Simulation summary

1. PtNiCuRu (Pmmm): vdW-DF-cx (remark: doubtful: the cell and its end members may not have kept one structure) energy of mixing from PtNiCu2 and PtNiRu2 in the P4/mmm structure 141.3 meV/atom